1. *CH3 → *CH2 + *H over Ir(100): harmonic transition-state theory on RPBE//rev-vdW-DF2 log10 of the rate constant of the forward reaction in s⁻¹ at 200 °C 12.0, log10 of the rate constant of the forward reaction in s⁻¹ at 300 °C 12.2, log10 of the rate constant of the forward reaction in s⁻¹ at 400 °C 12.3, log₁₀(k_−1/s⁻¹), reverse step, per site with θ = 1 for each reacting adsorbate, T = 300 °C 8.5
2. nitrogen substituting for oxygen together with added hydrogen near the amorphous Al2O3/amorphous InGaZnO4 interface, 2.7 Å into the amorphous Al2O3 from interface 1: TASK (remark: one site in one model; a metastable level in HSE06; the glass itself may hold the carrier; the same calculation in HSE06 missed its lab check) E(+1/0) − EV, with EV of amorphous InGaZnO4 0.28 eV
3. normal spinel Al2MgO4, substitutional Si impurity at the O site: DD-RSH-CAM (remark: the host's gap may be too wide) donor level (0/+1) above Ev 5.83 eV, donor level (0/+1) below Ec 3.40 eV, acceptor level (-1/0) above Ev 6.79 eV, acceptor level (-1/0) below Ec 2.44 eV, double acceptor level (-2/-1) above Ev 7.28 eV, double acceptor level (-2/-1) below Ec 1.96 eV
4. homogeneous gas-phase protolytic reaction between SiBr2F2 and HF producing SiBrF3 and HBr: transition-state theory with Eckart tunneling on CCSD(T)//ωB97X-D3(BJ) (remark: the same calculation in ωB97M-V missed its lab check on rates; its basis overbinds saddles with such heavy atoms, so the barrier is probably too low) log₁₀[k∞(100 °C)/(cm³ molec⁻¹ s⁻¹)] -29.5, log₁₀[k∞(200 °C)/(cm³ molec⁻¹ s⁻¹)] -26.0, log₁₀[k∞(300 °C)/(cm³ molec⁻¹ s⁻¹)] -23.7, log₁₀[k∞(400 °C)/(cm³ molec⁻¹ s⁻¹)] -22.1